{"compound": "gas-phase reaction Ge(C5Me5)2 → Ge(C5Me5) + C5Me5", "method": "PBE0-D3(BJ)", "shortest Ge-C bond length to the leaving ligand in the reactant [Å]": 2.410, "longest Ge-C(leaving ligand) distance in the reactant geometry [Å]": 2.622, "Σ(Wiberg-Mayer bond orders) to the leaving ligand": 1.05, "net Bader charge on the leaving group in the reactant [e]": -0.42, "electronic dissociation energy to unrelaxed fragments [kJ mol⁻¹]": 300}
{"compound": "vdW heterobilayer (top layer HfSe2, bottom layer ZrSe2, 0° twist, AbC AbC stacking)", "system": "sites labeled bottom to top, uppercase for anions and lowercase for cations, strained to the same lattice parameter", "method": "optB86b-vdW", "remark": "not checked against measurements; sensitive to the choice of valence shells", "van der Waals gap (distance between facing atomic planes) [Å]": 2.996}
{"compound": "BuNH2 adsorbed on Ru(0001), with a full layer of H in fcc hollows", "system": "adsorbed without dissociation, 0.99/nm²", "method": "rev-vdW-DF2", "d_min(N_ads-Ru_surf) [Å]": 2.45}
{"compound": "amorphous multicomponent oxide with In, Ga and Zn cations in a mole ratio of 4:1:1", "system": "In atom (bonded to 5 O at 2.08 to 2.25 Å), sample 2, generated by quenching, no defect introduced", "method": "r²SCAN", "remark": "such values missed their lab check, which had only other elements; a learned potential made the glass; the sign means little, as η is near 1", "C_Q(¹¹⁵In) [MHz]": -136, "EFG asymmetry parameter η": 0.91}
{"compound": "Mo(CO)6 on the fully Si–CH3 terminated Si(111) surface", "system": "adsorbed without dissociation, 0.87/nm²", "method": "RPBE-D3//r2SCAN+rVV10", "remark": "not checked against measurements", "ΔE_ads (negative means binding) [eV]": -0.32}
{"compound": "hydroxylated m-HfO2(-111) with 2.3 terminal and 2.3 bridging OH groups per nm²", "system": "band of the O-H stretch of hydrogen-bonded OH bonded to two Hf (the higher in wavenumber of 2 such; one mode per cell) at the reacting site after the step O-H* + HfI4 → O-HfI3* + HI, 1.3 nm² surface cell", "method": "GGA-PBEsol", "remark": "the product may have lower forms", "⟨d⟩ of the stretching bonds [Å]": 1.007}
{"compound": "gaseous HNEtMe", "system": "name: ethylmethylamine", "method": "ωB97X-D3(BJ)", "lowest sum of Hirshfeld atomic charges over one CH3 group [e]": 0.01, "maximum Hirshfeld group charge q_max(CH3) [e]": 0.05, "total Hirshfeld charge of the CH2 moiety [e]": 0.04, "total Hirshfeld charge of the NH moiety [e]": -0.10}
{"compound": "α-cristobalite SiO2(101) with 4.9 single silanols per nm²", "system": "Al atom (bonded to 3 C, and to O of the surface) of intact adsorbed AlEt3, coverage 0.61 per nm²", "method": "r2SCAN+rVV10", "minimum Al–C bond length [Å]": 1.98, "maximum Al–C bond length [Å]": 2.00, "d(Al–O_surf) [Å]": 2.00, "vertical distance above the highest heavy atom of the adsorbate-free surface [Å]": 1.9}
{"compound": "gas-phase dissociative ionization e⁻ + Ni(dmamp) → Ni⁺ + dmamp + 2 e⁻", "system": "dmamp: 1-dimethylamino-2-methyl-2-propoxo", "method": "r2SCAN-D4//ωB97X-D3(BJ)", "remark": "not checked against measurements; the double hybrid and the other functionals disagree", "thermochemical reaction threshold ΔE(0 K) [eV]": 11.82}
{"compound": "gas-phase ion-pair formation e⁻ + Ga(NMe2) → Ga⁺ + NMe2⁻ + e⁻", "method": "B2GP-PLYP-D3(BJ)//ωB97X-D3(BJ)", "remark": "not checked against measurements", "thermochemical reaction threshold ΔE(0 K) [eV]": 8.68}
{"compound": "threefold-coordinated Si atom (Si_2O≡Si•) near the interface of Al-doped HfO2/SiO2 on Si(001)", "system": "0.6 Å into the silicon from its upper (001) interface with SiO2 (interface 1)", "method": "HSE", "remark": "one site in one model; shallow levels aren't counted", "q(EF = E_VBM), Si [e]": 1, "stable charge state at the Si CBM [e]": 0.00}
{"compound": "amorphous In-Ga-Zn oxide (In:Ga:Zn = 1:1:4)", "system": "O atom (bonded to 1 In, 1 Ga and 2 Zn; 3.20 Å from the defect) at an O vacancy (charge +2; the missing O was bonded to 1 In and 3 Zn; nearest metals Zn at 2.0 Å, Zn at 2.3 Å, In at 2.4 Å, Zn at 2.6 Å and Zn at 3.3 Å)", "method": "r²SCAN", "remark": "such values missed their lab check; a learned potential made the glass", "¹⁷O quadrupole coupling constant (C_Q) [MHz]": 4.41, "EFG asymmetry parameter η": 0.23}
{"compound": "reduced-density amorphous InGaZnO4 (ρ = 5.53 g cm⁻³)", "system": "O atom (of a hydroxyl; neighbours Ga at 1.84 Å (which has 5 O), Zn at 1.95 Å (4 O); H at 0.962 Å; 0.96 Å from the defect) at interstitial H (charge -1; as a hydroxyl; nearest metals Ga at 2.4 Å, Zn at 2.5 Å, Ga at 2.7 Å, In at 2.9 Å and Zn at 3.0 Å)", "method": "r2SCAN ΔSCF", "remark": "a learned potential made the glass; metals trap two of the electrons, and in HSE06 such forms are almost never as stable as charge +1; includes a lasting rearrangement of the glass; without the cell's charged background, about 0.2 eV higher per unit of positive charge", "EB(O 1s) − ⟨EB(O 1s, defect-free film)⟩ [eV]": 1.50}
{"compound": "adlayer of NiCp on Ni/Si-terminated NiSi(111)", "system": "supercell area of 1.54 nm²", "method": "RPBE//rev-vdW-DF2", "remark": "not checked against measurements", "mean formation energy per adsorbate at 0.6 per nm², against Ni(s), CH4(g) and H2(g) [eV]": 5.35, "mean formation energy per adsorbate at 1.3 per nm², against Ni(s), CH4(g) and H2(g) [eV]": 5.40, "mean formation energy per adsorbate at 1.9 per nm², against Ni(s), CH4(g) and H2(g) [eV]": 5.48, "mean formation energy per adsorbate at 2.6 per nm², against Ni(s), CH4(g) and H2(g) [eV]": 5.53, "mean formation energy per adsorbate at 3.2 per nm², against Ni(s), CH4(g) and H2(g) [eV]": 5.96, "mean formation energy per adsorbate at 3.9 per nm², against Ni(s), CH4(g) and H2(g) [eV]": 6.30}
{"compound": "formation of HfBr(OH)3 and Hf(OH)4 from HBr and Hf(OH)3(OHf(OH)3) in an aqueous medium", "system": "undissociated species, c = 1 mol/L, pure H2O as implicit solvent only", "method": "r2SCAN-D4/SMD//B3LYP-D4", "remark": "checked against only a few measurements", "ΔG at 25 °C [kJ mol⁻¹]": -34.7}
{"compound": "sinoite (Si2ON2)", "system": "Si-site B (B(Si)), chemical potentials referenced to the elemental phases", "method": "r2SCAN with HSE06 band edges", "remark": "not checked against measurements", "energy of defect formation with the Fermi level at the gap centre [eV]": 1.55, "most stable charge state with the Fermi level at midgap [e]": -1}